DFT results

ZnAl in P4/nmm, neutral Al-on-Zn antisite, 32-atom cell by HSE (remark: doubtful) => density of states within about 0.4 eV of the Fermi level 0.302 states/eV per atom